DFT results

cubic Y2O3 (Ia-3), Ge on Y's site, charge 0, spin 1/2, on the Y site with 6 O at a mean 2.28 Å, about C3 symmetry, nucleus: Y with 6 O at 2.24 to 2.35 Å, 3.79 Å from the atom with the most spin, mean of 3 alike; hybrid DFT (HSE06) (remark: this charge is never the stable one; the isotropic part lacks core polarization); A_iso(⁸⁹Y): -5.43 MHz; ⁸⁹Y uniaxial hyperfine constant (A∥ − a_iso)/2: -0.61 MHz